| Compound | Space group | Theory | Result | measured |
|---|---|---|---|---|
| Lu2O2Te | P-3m1 | r2SCAN meta-GGA | hole eff. mass (directional harmonic avg.) 0.362 m_e | - |
| rock-salt GaN | Fm-3m, cubic | WC | computed bandgap energy 0.49 eV | GaN (P63mc): band gap = 3.3 eV (298 K) |